Crystal & System & Theory & Remark & Result \\
\hline
amorphous indium gallium zinc oxide with an atomic ratio of In:Ga:Zn = 1:1:2 & Ga atom (bonded to 4 O at 1.82 to 1.88 Å), quenched, defect-free, sample ID 3 & r²SCAN with semicore states & such values missed their lab check; a learned potential made the glass & ⁷¹Ga QCC (C_Q) -10.0 MHz \\
wurtzite-structure Al$_{0.67}$Sc$_{0.33}$N with 12.5% anion-site occupancy by oxygen and 4.17% charge-compensating metal-site vacancies & fully relaxed, single Al$_{30}$Sc$_{16}$N$_{42}$O$_{6}$ SQS, single domain & r²SCAN+rVV10 & - & clamped-ion piezoelectric constant e33 -0.44 C/m²; internal-strain contribution to the piezoelectric constant e33 2.91 C/m²; clamped-ion elastic constant C33 351 GPa \\
a-HfO$_{2}$ slab with 6.7 surface OH per nm² & reaction O-H* + Ru(EtCp)2 → O-Ru(EtCp)* + EtCpH (Ru(EtCp)2 = bis(ethylcyclopentadienyl)ruthenium) at a full inhibitor layer of butanethiol (bound by BuSH + OH* → C4H9S* + H2O; 3.3 per nm²), surface cell area 1.19 nm², p = 10 Pa & transition-state theory on HSE06-D3(BJ)//r²SCAN+rVV10 & not checked against measurements; from a constrained structure, not a true saddle; one patch of a glass that a learned potential made; with estimated vibrations & activation energy of the reaction from the adsorbed state, from the local Arrhenius slope at 250 °C 1.85 eV; log10(k/s⁻¹) from the adsorbed state at 250 °C -5.3; common logarithm of the rate coefficient for the reverse process (per second) at 250 °C 9.5; log10 of the reactive sticking probability at 250 °C -16.7 \\
regular Zr-O bond near the a-ZrO$_{2}$/a-SiO$_{2}$ interface & 2.1 Å into the amorphous ZrO2 from interface 1, total charge 0, reaction: Zr-O + H2O → Zr-OH + H-O & RPBE & one path at one site in one model; the bonds that change differ from those named; an end point may not be fully relaxed; may include a change elsewhere in the stack; more than one step, with one saddle converged; not checked against measurements & forward reaction barrier 1.50 eV \\
two-atom system of uncharged Kr and Bi in free space & lowest-energy electronic solution found, vs. two non-interacting atoms & scalar-relativistic ωB97M-V & not checked against measurements & potential energy of interaction with the atoms 0.8 Å apart 702.1 eV; potential energy of interaction with the atoms 0.9 Å apart 438.1 eV; potential energy of interaction with the atoms 1 Å apart 281.0 eV \\
clean α-Al$_{2}$O$_{3}$(0001) surface & ordered monolayer of the thiol C11H22S (R-SH → RS* + H*, R = undec-10-enyl, H* on a surface anion) & BEEF-vdW on rev-vdW-DF2 geometries & not checked against measurements; a small difference, which magnifies errors & reaction energy ΔE$_{r}$ per molecule inserted into the monolayer (from 2.56 to 3.41 molecules/nm², negative if downhill) -1.9 eV; reaction energy ΔE$_{r}$ per molecule inserted into the monolayer (from 3.41 to 5.11 molecules/nm², negative if downhill) -1.7 eV \\
an isolated pair of neutral Fe and Te atoms & lowest electronic state found, classical scattering by the repulsive part of the potential, Fe striking Te at rest, by laboratory energy & scalar-relativistic r²SCAN & not checked against measurements & nuclear stopping cross section at 144 eV 271 eV Å²; nuclear stopping cross section at 431 eV 512 eV Å²; nuclear stopping cross section at 1438 eV 910 eV Å²; nuclear stopping cross section at 4313 eV 1450 eV Å² \\
β-silicon nitride & V$_\text{Si}$ center, minimum-energy configuration at every charge state & DD-r²SCAN & not checked against measurements & (2-/-) level relative to the valence band maximum 2.30 eV; pressure derivative of the (-1/-2) level position above the valence-band maximum 1 meV/GPa; pressure coefficient of the (-1/-2) transition level relative to the conduction band, as depth below the CBM 13 meV/GPa \\
a-InGaZnO$_{4}$ & O atom (bonded to 2 In and 1 Ga; 3.60 Å from the defect) at interstitial H (charge -1; as a hydroxyl; nearest metals Ga at 2.4 Å, Ga at 2.5 Å, Ga at 2.7 Å, In at 2.8 Å and Ga at 2.9 Å) & HSE06 on r²SCAN geometries & such values missed their lab check; a learned potential made the glass; it may ionize in a larger cell; metals trap two of the electrons, and in HSE06 such forms are almost never as stable as charge +1; the sign means little, as η is near 1 & C_Q (e²qQ/h) of ¹⁷O 4.62 MHz \\
O vacancy in the near-interface region of amorphous Al$_{2}$O$_{3}$ on (001)-oriented bixbyite In$_{2}$O$_{3}$ & 4.7 Å into the bixbyite In2O3 from interface 1, total charge +2, reaction: H in the O vacancy + H on a nearby anion → the vacancy + H2 & HISS & one path at one site in one model; the H2 is bound to the site; not checked against measurements & forward reaction barrier 1.07 eV; activation energy for the reverse reaction, E$_{a}$,r 0.07 eV; energy of reaction (final minus initial state) 1.00 eV \\
gaseous [Al(SMe)3]2 & - & PBE0-D3(BJ) & - & shortest Al-S distance, centre to ligand 2.195 Å; longest aluminum-sulfur distance from centre to ligand 2.354 Å; IAO partial charge of the central Al atom 0.64 e; q(Al) of the central atom from Bader analysis 2.30 e; distance between the two central atoms 3.130 Å \\
Al impurity at the fcc-Cu Σ13(320)[001] STGB & energetically preferred site, 0.69 nm² of boundary area per solute atom & DFT-r2SCAN & - & shortest Al-Cu distance from the solute 2.66 Å; Bader partial charge of the Al impurity atom 1.37 e; Voronoi cell volume of the Al solute 13.6 Å³ \\